First-principles data

Experimentally, GaN (P63mc) has a thermal conductivity of 230 W/(m K) (wurtzite, 298 K), a thermal conductivity of 2 W/(cm K), or 200 W/(m K) (single crystal, 1e+18 carriers per cm³, in the basal plane, 298 K, n-type, laser flash) and a thermal conductivity of 200 W/(m K) (along c). At the r2SCAN meta-GGA level, wurtzite GaN shows a lowest optical phonon at the zone centre (negative if imaginary) of 142.6 cm⁻¹, a mean lattice thermal conductivity at 300 K of 230.2 W/(m K), a lattice thermal conductivity across the c axis at 300 K of 231.4 W/(m K), a lattice thermal conductivity along the c axis at 300 K of 227.9 W/(m K) and a mean lattice thermal conductivity at 300 K with a single isotope of each element of 316.9 W/(m K).
At the PET-MAD-S 1.6 (machine-learned potential) level, CdZn4Se5 (space group #119) (on the lattice of MgZn4Se5) shows a lowest optical phonon at the zone centre (negative if imaginary) of 40.37 cm⁻¹.
According to GGA-PBEsol, K2Cu2SSe (space group #38) has a lowest optical phonon at the zone centre (negative if imaginary) of 32.84 cm⁻¹, a mean electronic relative permittivity of 4.806 and a long-wavelength refractive index (mean over directions) of 2.192.
At the r2SCAN meta-GGA level, PbHg3TeSe3 (space group #8) (on the lattice of CdHg3TeSe3) shows a lowest optical phonon at the zone centre (negative if imaginary) of 24.36 cm⁻¹.
Experimentally, BeO (alpha, P63mc) has a thermal conductivity of 2.72 W/(cm K) (300 K). Experimentally, BeO (bromellite, P63mc) has a thermal conductivity of 370 W/(m K) (in the basal plane). Experimentally, BeO (wurtzite, P63mc) has a thermal conductivity of 260 W/(m K). At the r2SCAN meta-GGA level, BeO (space group I4/m) shows a lowest optical phonon at the zone centre (negative if imaginary) of 249.5 cm⁻¹, a mean lattice thermal conductivity at 300 K of 100.5 W/(m K), a lattice thermal conductivity across the c axis at 300 K of 86.90 W/(m K), a lattice thermal conductivity along the c axis at 300 K of 127.6 W/(m K) and a mean lattice thermal conductivity at 300 K with a single isotope of each element of 100.8 W/(m K).
According to GGA-PBEsol, InAl5N6 (space group #156) has a lowest optical phonon at the zone centre (negative if imaginary) of 75.43 cm⁻¹, a mean lattice thermal conductivity at 300 K of 96.79 W/(m K), a lattice thermal conductivity across the c axis at 300 K of 130.3 W/(m K) and a mean lattice thermal conductivity at 300 K with a single isotope of each element of 97.16 W/(m K).
At the EAM (force field) level, Ti2Pt3 (space group C2/m) shows a lowest optical phonon at the zone centre (negative if imaginary) of 92.86 cm⁻¹.
At the DFT-LDA level, HgZnSTe (space group #24) shows a lowest optical phonon at the zone centre (negative if imaginary) of 36.89 cm⁻¹.
According to GGA-PBEsol, InAl2GaAs2Sb2 (space group #6) has a lowest optical phonon at the zone centre (negative if imaginary) of 37.99 cm⁻¹.
According to GGA-PBEsol, Ag2CdSiS2Se2 (space group #42) has a lowest optical phonon at the zone centre (negative if imaginary) of 28.90 cm⁻¹.
According to PET-MAD-S 1.6 (machine-learned potential), FrCs3I4 (space group #65) has a lowest optical phonon at the zone centre (negative if imaginary) of 17.24 cm⁻¹.
At the r2SCAN meta-GGA level, Mo3Ir (space group Pm-3n) (-2% uniaxial strain along [111]) shows a lowest optical phonon at the zone centre (negative if imaginary) of 84.77 cm⁻¹.
According to r2SCAN meta-GGA, ZrCuIn (space group #186) (on the lattice of ZrAuIn) has a lowest optical phonon at the zone centre (negative if imaginary) of 84.08 cm⁻¹.
According to r2SCAN+D3(BJ)-ATM, KTiF5 (space group #71) (on the lattice of KZrF5) has a lowest optical phonon at the zone centre (negative if imaginary) of -256.3 cm⁻¹, a mean electronic relative permittivity of 1.943 and a long-wavelength refractive index (mean over directions) of 1.394.
According to PET-OMAD-S (machine-learned potential), LuSbO4 (space group #65) has a lowest optical phonon at the zone centre (negative if imaginary) of -49.88 cm⁻¹.
At the PET-OMat-S (machine-learned potential) level, NbTiSi4 (space group Amm2) shows a lowest optical phonon at the zone centre (negative if imaginary) of 147.7 cm⁻¹.
According to PET-OMat-S (machine-learned potential), ZnIn4P4S (space group #160) has a lowest optical phonon at the zone centre (negative if imaginary) of 37.17 cm⁻¹.
According to r2SCAN meta-GGA, Cs3Rb2CuSb2 (space group #166) (+1.5% shear strain between [0001] and [11-20]) has a lowest optical phonon at the zone centre (negative if imaginary) of 32.24 cm⁻¹, a mean electronic relative permittivity of 6.066 and a long-wavelength refractive index (mean over directions) of 2.463.
According to HSEsol, Cu3AgCl4 (space group #121) (-1.6% biaxial strain in the (001) plane) has a lowest optical phonon at the zone centre (negative if imaginary) of 31.31 cm⁻¹.
At the HSE06 hybrid DFT level, Li2GeSSe2 (space group #44) shows a lowest optical phonon at the zone centre (negative if imaginary) of 50.15 cm⁻¹.
At the MACE-MPA-0 (machine-learned potential) level, TaNbMo2C2 (space group P3m1) shows a lowest optical phonon at the zone centre (negative if imaginary) of 64.69 cm⁻¹.
According to PET-MAD-S 1.6 (machine-learned potential), Hg2GeSiAs4 (space group #121) (on the lattice of Cd2GeSiAs4) has a lowest optical phonon at the zone centre (negative if imaginary) of 46.90 cm⁻¹.
According to HSE06 hybrid DFT, Sn5Si2C (space group #156) (at 2 GPa) has a lowest optical phonon at the zone centre (negative if imaginary) of 32.91 cm⁻¹.
At the r2SCAN meta-GGA level, TaRuPt4 (space group #216) (on the lattice of TaRuNi4) shows a lowest optical phonon at the zone centre (negative if imaginary) of -118.5 cm⁻¹.